DFT results

Formula, Space group, Case, Functional, Remark, Result, measured
NbWSe2Te2, P3m1, -, DFT (PBE), -, N(E) within ~0.4 eV of EF 0.458 states/eV per atom, -
Mg2CdZnO4, Pmm2, "neutral point defect V(O) (site 2 of 4), simulation box of 32 atoms", hybrid DFT (HSE06), -, computed largest spacing between adjacent energy levels near the Fermi level 3.015 eV; computed energy separation between the highest filled and lowest empty states 3.015 eV, -
fluorite-type Al2Cu(110) surface, -, t_film = 4.1 Å, DFT (PBE), -, E_surf 1.22 J m⁻², -
Zr4H7O, P-43m, -, WC, doubtful, N(E) within ~0.4 eV of EF 0.293 states/eV per atom, -
TaNbS2Se2, P-6m2, "neutral point defect V(Nb), simulation box of 24 atoms", DFT-LDA, -, N(E) within ~0.4 eV of EF 0.630 states/eV per atom, -
Sr2PbTiO6, I4/m, -, LDA+U, -, computed VBM–CBM gap 1.66 eV, -
In5P3As2(010) surface, Cm, t_film = 8.6 Å, PBE+D3(BJ), -, electron affinity χ 3.81 eV, -
rock salt zirconium(III) nitride(110) surface, -, t_film = 9.7 Å, optB88-vdW, -, workfunction 3.09 eV, ZrN (Fm-3m): work function 3.9 eV
CoCu3, Fm-3m, "(110) surface, 4.1 Å film", PET-OMat-S (machine-learned potential), -, E_surf 1.56 J m⁻², -
Hf2ZrS3Se3, P3m1, "neutral point defect Zr(Hf) (site 1 of 2), 36-atom cell, chemical potentials of the pure elements", PET-MAD-S 1.6+D3(BJ) (machine-learned potential), -, E_form -0.05 eV, -
LiSbF2Br2(100) surface, Pmn2_1, t_film = 3.9 Å, DFT-LDA, -, computed minimum vertical band gap 2.963 eV, -
SnSSe, C2/m, "2D sheet, layer number N = 1", PBE+D3(BJ), -, electron affinity χ 5.19 eV, -
orthorhombic bismuth(III) fluoride(001) surface, -, t_film = 7.6 Å, DFT (PBEsol), -, valence band maximum below the vacuum level 7.73 eV, -
Mg3Zn2O5, R-3m, "neutral point defect V(Mg) (site 2 of 2), simulation box of 40 atoms", DFT (PBE), -, total magnetic moment per cell 2 Bohr magnetons; largest single-site spin moment (m_max) 0.213 Bohr magnetons, -
titanium monoaluminide (TiAl), Pmmm, "point defect Zn(Ti) (next to 5 Al and 7 Ti), dopant: Zn, 8.33%", DFT (PBE), -, N(E) within ~0.4 eV of EF 0.896 states/eV per atom, -
KNa2Cl3, Immm, -, PET-OMat-S (machine-learned potential), without LO-TO splitting, highest-frequency Γ mode without LO–TO splitting 197 1/cm, -
B2NAs, P1, -, DFT (r2SCAN), -, N(E) within ~0.4 eV of EF 0.151 states/eV per atom, -
wurtzite InAs, P63mc, "(11-20) surface, 10.7 Å film", DFT (PBEsol), -, electron affinity χ 4.21 eV, InAs (phase not stated): electron affinity 4.9 eV (vacuum-cleaved surface)
PbCaZr2O6, I-42m, -, DFT (PBE), -, formation energy -2.86 eV/atom, -
CSi3(11-20) surface, R3m, t_film = 8.3 Å, DFT (PBEsol), -, N(E) within ~0.2 eV of EF 0.284 states/eV per atom, -
kotoite-type Mg3B2O6, -, "point defect Cu(Mg) (site 2 of 2), 1 in every 12 substituted", vdW-DF, -, computed largest spacing between adjacent energy levels near the Fermi level 3.795 eV; computed energy separation between the highest filled and lowest empty states 0.220 eV, -
GaAlP2(11-20) surface, P3m1, t_film = 5.8 Å, DFT (PBE), -, E_surf 0.78 J m⁻², -
InGa3Se4, P3m1, -, PBE+D3(BJ), -, unit-cell edge length a 3.830 Å; lattice constant c 16.18 Å, -
NiAs-type PtSn, P63/mmc, "(11-20) surface, 6.2 Å film", DFT (PBEsol), -, workfunction 4.67 eV, -
GaSe, P-6m2, "neutral Se vacancy (site 1 of 2), 32-atom cell", HSE06@PBE, -, computed energy separation between the highest filled and lowest empty states 0.664 eV, -
NbCrN, P4/nmm, -, DFT (PBE), -, unit-cell edge length a 3.021 Å; lattice constant c 7.374 Å; theoretical density 7.843 g/cm^3; mean nearest-neighbor separation 2.073 Å; minimum distance between any two atoms 2.032 Å, "a = 3.037, c = 7.391 Å (Z-phase)"
Os3RuP8, C2/m, -, DFT (PBE), doubtful: it includes the strain energy of another functional's geometry, formation energy -0.55 eV/atom, -
In2PSb(11-20) surface, P3m1, t_film = 8.9 Å, HSE06+D3(BJ), -, electron affinity χ 3.65 eV, -
In3GaAl3As7, Cm, -, r²SCAN+D3(BJ), -, computed largest spacing between adjacent energy levels near the Fermi level 0.606 eV; computed energy separation between the highest filled and lowest empty states 0.606 eV, -
copper monoxide (CuO), P4_2/mmc, "(101) surface, t_film = 7.6 Å", DFT (PBEsol), -, workfunction 5.41 eV, "CuO (tenorite, C2/c): work function 5.3 eV"
Ga4TeSSe2, P3m1, -, r²SCAN+D3(BJ), -, CBM effective mass 0.17 m_0, -
Al2Ga2P3As, Amm2, -, PET-OMat-S (machine-learned potential), -, mixing energy relative to Ga4P3As and Al4P3As in the Amm2 structure 1.343 meV per atom, -